## KEuAg2As2 (P-3m1)
PET-OMat-S (machine-learned potential) results
lowest optical phonon frequency at Γ (imaginary shown as negative): 59.63 1/cm

## Ga2TeSe (P-6m2), -1.2% biaxial strain in the (0001) plane
PBE+D3(BJ) results
lowest optical phonon frequency at Γ (imaginary shown as negative): 18.77 1/cm

## CrB-type calcium monosilicide
SevenNet-0 (machine-learned potential) results
lowest optical phonon frequency at Γ (imaginary shown as negative): 117.2 1/cm

## CrSb (chromium antimonide) (P6_3/mmc, No. 194), same cell size and shape as TiSb
PET-OMat-S (machine-learned potential) results
lowest optical phonon frequency at Γ (imaginary shown as negative): 112.4 1/cm